First-principles data

compound  case  functional  remark  average Cl–V ICOHP of added Cl bonded to 1 V [eV]  average Cl–V ICOBI of added Cl atoms coordinated to 1 V
initially bare VN(100) with 1.5 N per nm² removed and 3 Cl put in place of each  0.67 nm² cell  r2SCAN+rVV10  from a provisional projection; its electronic state is in doubt  -4.27  0.84